We ran LAK on r2SCAN geometries on a Zn atom (bonded to 5 O at 1.97 to 2.34 Å) in amorphous InGaZnO4 (cooled at 3 K/ps) (defect-free, quenched sample 7) (remark: such values missed their lab check; a learned potential made the glass) and found that its ⁶⁷Zn quadrupolar coupling constant C_Q is 8.5 MHz.